Calculated properties

Task: estimate the transition-state theory on optB88-vdW//r2SCAN+rVV10 result for the reaction [C2H3O2]* + Hf(NMe2)4 → NMe2* + [C2H3O2]Hf(NMe2)3 (Hf(NMe2)4 = tetrakis(dimethylamido)hafnium) at a full inhibitor layer of acetic acid (bound by AcOH + OH* → C2H3O2* + H2O; 3.4 per nm²), less one molecule per cell, on amorphous WO3 with 4.1 OH per nm² (a model of tungsten's native oxide) (1.46 nm² cell, gas at 10 Pa) (remark: not checked against measurements; from a constrained structure, not a true saddle; may be too low, as electrons probably enter the slab's coarsely sampled conduction band; one patch of a glass that a learned potential made; with estimated vibrations).
Answer: log10 of the forward rate constant from the adsorbed state (s⁻¹) at 250 °C -2.9

Q: What does PBEsol give for lutetium-doped ZrO2, monoclinic P21/c polymorph, 12.5% cation-site substitution, 3.12% of O sites vacant as compensation (stress-free, one quasi-random Zr28Lu4O62 cell)?
A: The orientationally averaged static dielectric constant, clamped cell is 19.6, the lowest principal static κ at fixed strain is 16.7, the intermediate principal static dielectric constant at constant strain is 20.7 and the largest eigenvalue of the static dielectric tensor at fixed strain is 21.5.

Q: What does rev-vdW-DF2 give for OH* on PhEt-covered Mo(110) (1.7 PhEt nm⁻²) (1.75 nm² cell, PhEt: ethylbenzene) (remark: the search may have missed a lower arrangement of the layer)?
A: The q_Bader(ads) is -0.66 e, the ΔΦ (after minus before adsorption) is -0.12 eV and the maximum harmonic vibrational wavenumber of the adsorbate is 3575 cm^-1.

Task: estimate the r2SCAN result for a single O2 molecule in an interstitial position in amorphous InGaZnO4 (charge -2, as a peroxide ion, with O bonded to Zn at 1.91 Å, In at 2.23 Å, Zn at 2.41 Å, and O bonded to Zn at 1.93 Å, Ga at 2.00 Å) (remark: a learned potential made the glass).
Answer: distance between the two bonded oxygen atoms 1.490 angstrom, highest defect-mode frequency in the harmonic, fixed-host approximation 860 cm^-1 and average Bader effective charge of the O in question -0.72 e

Q: What does r2SCAN+rVV10 with PBEsol's Born charges and ε∞ give for perovskite BaTiO3 with 3 Zr for Ti in 8 formula units (one quasi-random cell, stress-free, space group Cm, pseudocubic axes a ≤ b ≤ c, single domain at 0 K and fixed strain) (remark: this method missed its lab check; the cell is polar, so this may be a frozen ferroelectric's response)?
A: The ε_r along a between E = −1 and +1 MV/cm is 50.6, the field-induced polarization along a at 1 MV/cm (stiffer sense) is 4.30 μC cm⁻², the volumetric energy density on charging to 1 MV cm⁻¹ in the dielectrically stiffer sense along a is 2.11 J/cm³, the field-induced polarization along a at 1 MV/cm (softer sense) is 4.49 μC cm⁻² and the energy-storage density W at E = 1 MV/cm (E ∥ a, softer sense) is 2.23 J/cm³.

Q: What does rev-vdW-DF2 give for SiH2I2 adsorbed on the Co/Si-terminated CoSi2(110) surface?
A: The d(I_ads–Co_surf), shortest is 2.70 angstrom, the length of the I–Si bond in the adsorbed state is 2.49 angstrom and the length of the Si–H bond in the adsorbed state is 1.49 angstrom.

Task: estimate the HSE06 result for V(O)–F(O) in monoclinic HfO2 (in the lowest form on its migration path) (remark: a rival form or path lies close; not checked against measurements).
Answer: minimum principal component of the elastic dipole tensor, charge state +1, Fermi level at the valence band maximum (positive for expansion) -4.1 eV, intermediate principal component of the defect elastic dipole in charge state +1, Fermi energy at the valence-band maximum, positive for a defect that expands the host -0.3 eV and maximum eigenvalue of the elastic dipole tensor P_ij for q = +1 and E_F = E_VBM (positive = expansive) 1.1 eV

Q: What does LDA give for the WSSe/WSe2 heterobilayer with AbA CbC stacking (top layer Se-W-S from the bottom up) (sites lettered from the bottom, anions in capitals, strained to a common lattice) (remark: not checked against measurements)?
A: The E_VBM − E_vac (top side) is -5.933 eV and the CB edge position vs. top vacuum level is -4.528 eV.

Q: What does PBEsol ΔSCF on r2SCAN+rVV10 geometries give for an O atom (in C6H21HfN3O4Ta; bonded to Ta and Hf) of the adsorbed product of the step Ta-O-H* + Hf(NMe2)4 → Ta-O-Hf(NMe2)3* + HNMe2 (earlier: TaCl5 binds at O-H and loses Cl as HCl, then H2O replaces the grafted group's Cl with OH, releasing HCl (four times)) on α-cristobalite SiO2(101) slab with single (Q3) silanols at a coverage of 4.9 nm⁻² (coverage 0.61 per nm²) (remark: not checked against measurements; the product may have lower forms)?
A: The O 1s chemical shift referenced to the oxygen atom bonded to 2 H in the free H2O molecule is -3.55 eV.

Task: estimate the r2SCAN with HSE06 band edges result for Fe on Ga's site in β-Ga2O3 [C2/m] (on the 4i site with 6 O neighbours at a mean 2.00 Å) (remark: a further charge may be stable; this method missed its lab check).
Answer: minimum stable charge q_min -1 e

Task: estimate the PBEsol ΔSCF on r2SCAN+rVV10 geometries result for a C atom (bonded to 3 H and Si; one of 2 alike) of intact adsorbed SiMe2(NMe2)2 on clean (111) surface of iridium (coverage 0.98 per nm²) (remark: not checked against measurements; the hole is probably overscreened in this small cell).
Answer: C 1s core-level shift (CLS) referenced to C with 3 H and one Si as neighbors in the free SiMe2(NMe2)2 molecule, with the adsorbate-free substrate's work function added 0.33 eV

Task: estimate the HSE06 ΔSCF on r2SCAN+rVV10 geometries result for a Cl atom (bonded to Mo; accepting an H bond from O) of intact adsorbed MoOCl4 on hydroxyl-covered (0001) face of alpha-Al2O3 bearing 15.3 bridged OH groups per square nanometre (coverage 0.73 per nm²) (remark: not checked against measurements; a bond of the surface opens; less sure, as electrons probably drifted into a level that the hole pulls down).
Answer: Cl 2p3/2 binding energy shift relative to Cl bonded to Mo in gas-phase MoOCl4 -3.46 eV